{"compound": "white tin (tin)", "system": "(1 0 1)-oriented surface, Sn-terminated, with Sn beneath", "method": "r²SCAN", "outer atoms move out from slab middle (Sn) [Å]": -0.26}
{"compound": "KScO2", "space_group": "R-3m", "system": "Zr on Sc's site", "method": "r2SCAN with HSE06 band edges", "remark": "further charges may be stable", "unpaired electrons (charge +1)": 0.00, "unpaired electrons (charge 0)": 1}
{"compound": "gallium arsenide", "system": "B-As pair (B_Ga–As_Ga)", "method": "r²SCAN", "binding energy (positive if they attract) (As_Ga(+2) + B_Ga(0) → As_Ga–B_Ga(+2)) [eV]": 0.01, "binding energy (positive if they attract) (As_Ga(+1) + B_Ga(0) → As_Ga–B_Ga(+1)) [eV]": 0.10, "binding energy (positive if they attract) (As_Ga(0) + B_Ga(0) → As_Ga–B_Ga(0)) [eV]": 0.16}
{"compound": "Rb2Na3ReO6", "space_group": "C2/m, no. 12", "system": "Na on the Rb site", "method": "r2SCAN with HSE06 band edges", "emission width at 300 K (electron capture at charge +1) [eV]": 0.74}